compound; case; theory; closest nonbonded contact between adsorbate Cl and surface O [angstrom]; largest Cl-F bond length change, adsorbed minus free molecule [angstrom]
ClF3 adsorbed on α-cristobalite SiO2(101) with 4.9 F per nm²; coverage 0.61 per nm², intact; r2SCAN+rVV10; 2.75; 0.036